{"compound": "TiTaGe", "space_group": "P31m", "system": "neutral Ge vacancy (9-fold site), 27-atom cell, from the pure elements", "method": "HSE", "remark": "doubtful: it includes the strain energy of another functional's geometry", "energy of formation [eV]": 3.13}
{"compound": "PdAu3Al", "space_group": "C2/m", "system": "(001)-oriented surface, 18.4 Å film", "method": "HSE", "workfunction [eV]": 4.46}
{"compound": "PdNiF6", "space_group": "R-3", "system": "(11-20)-oriented surface, 12.3 Å film", "method": "SevenNet-l3i5 (machine-learned potential)", "surface energy γ [J/m²]": 0.62}
{"compound": "Cd2HgZnS4", "space_group": "P1", "system": "neutral Zn vacancy, 32-atom cell, from the pure elements", "method": "HSE", "remark": "doubtful: it includes the strain energy of another functional's geometry", "energy of formation [eV]": 5.26}
{"compound": "InAl4P2As3", "space_group": "I-4m2", "system": "neutral antisite Al on the As sublattice (next to 4 Al), 30-atom cell, from the pure elements", "method": "r²SCAN", "energy of formation [eV]": 4.30}
{"compound": "Co4NiSi10", "space_group": "I4/mmm", "method": "SevenNet-l3i5 (machine-learned potential)", "E_f [eV atom⁻¹]": -0.48}
{"compound": "K2YScTe4", "space_group": "P2/m", "method": "GGA-PBEsol", "theoretical maximum gap around the Fermi energy [eV]": 0.859, "theoretical occupied-unoccupied gap [eV]": 0.859}
{"compound": "Ba3Pb5", "space_group": "Cmcm", "system": "(110) surface, 14.0 Å film", "method": "r²SCAN+SOC", "remark": "doubtful: it includes the strain energy of another functional's geometry", "surface energy γ [J/m²]": 0.44}
{"compound": "PbSn4S5", "space_group": "I4", "system": "neutral S vacancy (next to 1 Pb and 5 Sn), 30-atom cell, from the pure elements", "method": "GGA-PBEsol", "energy of formation [eV]": 2.01}
{"compound": "Ca6Si2O", "space_group": "P21/c", "system": "Ti-on-Ca substitution (site 1 of 3), 1 in 24", "method": "r²SCAN+D3(BJ)-ATM", "net μ_spin per cell [μ_B]": 2, "largest single-site spin moment (m_max) [μ_B]": 1.379}
{"compound": "PtSn2", "space_group": "P21/c", "system": "(010)-oriented surface, 13.1 Å film", "method": "HISS", "workfunction [eV]": 4.28}
{"compound": "HgZn3SSe3", "space_group": "P1", "method": "HSE", "theoretical maximum gap around the Fermi energy [eV]": 1.541, "theoretical occupied-unoccupied gap [eV]": 1.541}
{"compound": "Sc2CrIr5B2", "space_group": "P4/mbm", "method": "GGA-PBEsol", "density of states within about 0.4 eV of the Fermi energy [states/eV per atom]": 0.506, "spin polarisation near the Fermi level [%]": 59.77, "largest single-site spin moment (m_max) [μ_B]": 2.299}
{"compound": "TaS5", "space_group": "P21/m", "system": "sheet, 2 layers", "method": "r²SCAN+D3(BJ)", "mean nearest-neighbour (NN) spacing [angstrom]": 2.162, "out-of-plane distance between the outermost atoms [angstrom]": 10.45, "avg. interlayer spacing [angstrom]": 6.264}
{"compound": "Nb3S4", "space_group": "P63/m", "system": "Ta-on-Nb substitution, 1 in 12", "method": "MS1", "remark": "doubtful: it includes the strain energy of another functional's geometry", "substitution energy [eV]": 0.42}
{"compound": "V8Pt", "system": "(101)-oriented film, about 11 Å thick ({310} on the underlying cubic axes)", "method": "GGA-PBEsol", "density of states within about 0.2 eV of the Fermi energy [states/eV per atom]": 1.112}
{"compound": "TaN", "space_group": "I41md", "method": "r²SCAN", "E_f [eV atom⁻¹]": -1.30, "experiment": "TaN (B35 type, P6/mmm): formation enthalpy -59 kcal/mol, or -1.28 eV/atom (298 K)"}
{"compound": "In5P2As2Sb", "space_group": "Cm", "system": "(010)-oriented surface, 8.6 Å film", "method": "HISS", "theoretical smallest direct gap [eV]": 1.890}
{"compound": "InAuZrTe3", "space_group": "P21/m", "system": "(010)-oriented surface, 8.1 Å film", "method": "HISS", "IP [eV]": 5.44}
{"compound": "RhSn2", "space_group": "Fm-3m", "method": "HSE", "density of states within about 0.4 eV of the Fermi energy [states/eV per atom]": 0.313}
{"compound": "Mo6NiRh", "space_group": "Pm-3", "method": "HSE", "theoretical electronic band gap [eV]": 0.00}
{"compound": "Sn7ZnO8", "space_group": "Amm2", "system": "Pb-on-Sn substitution (site 2 of 5), 1 in 14", "method": "OFR2", "remark": "doubtful: it includes the strain energy of another functional's geometry", "substitution energy [eV]": 0.20}
{"compound": "K4InBr5", "space_group": "I4/m", "system": "(001)-oriented surface, 13.1 Å film", "method": "HISS", "CBM depth below vacuum [eV]": 1.19}
{"compound": "MnBiVO5", "space_group": "P1", "system": "Cr-on-Mn substitution, 1 in 4", "method": "r²SCAN+rVV10", "net μ_spin per cell [μ_B]": 1, "largest single-site spin moment (m_max) [μ_B]": 4.295}
{"compound": "stannite Cu2CdSnS4", "space_group": "I-42m", "system": "Pt-on-Cd substitution, 1 in 4", "method": "HSE", "remark": "doubtful: the run may have ended in a false, metastable or unconverged electronic or spin state", "theoretical occupied-unoccupied gap [eV]": 0.000}
{"compound": "Pd4NiAl5", "space_group": "P4/mmm", "system": "(110)-oriented surface, 4.2 Å film", "method": "r²SCAN+rVV10", "theoretical electronic band gap [eV]": 0.00}
{"compound": "Ti2IrCo2PtAl2", "space_group": "P-4m2", "system": "neutral Ir vacancy, 32-atom cell, from the pure elements", "method": "GGA-PBEsol", "energy of formation [eV]": 2.00}
{"compound": "Mn3GaN", "space_group": "R-3m", "system": "C-on-N substitution, 1 in 7", "method": "HSE03", "net μ_spin per cell [μ_B]": 66.59, "largest single-site spin moment (m_max) [μ_B]": 3.009}
{"compound": "KRb4AuO2Te", "space_group": "P4/mmm", "method": "HSE", "theoretical electronic band gap [eV]": 2.35}
{"compound": "MnIr2Al4", "space_group": "R-3m", "system": "(0001)-oriented surface, 13.4 Å film", "method": "MACE-MPA-0 (machine-learned potential)", "surface energy γ [J/m²]": 1.62}
{"compound": "SnPbS2", "space_group": "Pmmm", "method": "vdW-DF-cx", "theoretical occupied-unoccupied gap [eV]": 0.000}
{"compound": "Ga4SeSTe4", "space_group": "Cm", "method": "r²SCAN", "remark": "doubtful", "electron effective mass m* [m₀]": 0.31}